Simulation summary

* monoclinic Al₄Au₈Y in C2/m, No. 12, Cᵢ⁰ center, vs. pure elements, 26 atoms/cell: PET-MAD-S 1.6 (machine-learned potential) formation energy 3.14 eV
* MoRuCoSi3 in R3m: LDA density of states within about 0.4 eV of the Fermi level 0.373 states/eV per atom